Simulation summary

Formula  Space group  System  Method  Remark  E_surf [J m-2]
PdSi  Pmmn  (001) surface, 15.0 Å film  PET-OMAD-S (machine-learned potential)  -  1.21
BaAl4  I4/mmm, no. 139  (100)-oriented surface, 13.7 Å slab  DFT-PBE  -  0.77
hcp ruthenium metal  -  (10-10)-oriented surface, 4.7 Å slab  RPBE  doubtful: it includes the strain energy of another functional's geometry  2.75
dicopper oxide  Pn-3m, no. 224  (111)-oriented surface, 7.3 Å slab  DFT-PBEsol  -  0.93
Cs3BrI2  Cmmm, no. 65  (100)-oriented surface, 9.4 Å slab  PBE+D3(BJ)  doubtful: it includes the strain energy of another functional's geometry  0.23
Hf3Zr2TiN6  C2/m, no. 12  (100)-oriented surface, 9.5 Å slab  DFT-PBEsol  -  2.91
wurtzite aluminium phosphide  P63mc, no. 186  (11-20)-oriented surface, 5.8 Å slab  DFT-PBEsol  -  0.97
WGe  P213  (001) surface, 5.0 Å film  DFT-r2SCAN  -  1.58
GaAlO3  R3m  (11-20) surface, 7.7 Å film  DFT-PBEsol  -  1.56
ZrWC2  P-6m2  (11-20) surface, 7.7 Å film  DFT-PBEsol  -  3.62
InAlPAs  R3m  (11-20) surface, 8.2 Å film  DFT-r2SCAN  doubtful: it includes the strain energy of another functional's geometry  0.71
MgZnO2  Cm, no. 8  (010)-oriented surface, 6.6 Å slab  rigid-ion Morse (force field)  -  1.27